PBEsol on HSE06 geometries run on monoclinic hafnium oxide, O self-interstitial (O(i)), charge +1, spin 1/2, about C1 symmetry, nucleus: O with 1 O at 1.38 Å and 3 Hf at 2.17 to 2.77 Å, part of the defect and with the most spin finished: isotropic ¹⁷O hyperfine constant A_iso = -20.4 MHz, ¹⁷O anisotropic hfi parameter (A∥ − a)/2 = -82.4 MHz, Voronoi spin population of the atom = 0.451 electrons
PBEsol on HSE06 geometries run on alpha-quartz silica (P3221), Au-on-Si substitution (AuSi), charge +1, spin 1, about C1 symmetry, nucleus: O with 1 Si at 1.67 Å and 1 Au at 1.89 Å, 1.89 Å from the atom with the most spin, mean of 2 alike finished: isotropic ¹⁷O hyperfine constant A_iso = -4.05 MHz, ¹⁷O anisotropic hfi parameter (A∥ − a)/2 = -23.2 MHz, oxygen-17 quadrupole coupling constant (QCC) = -7.18 MHz, Voronoi spin population of the atom = 0.299 electrons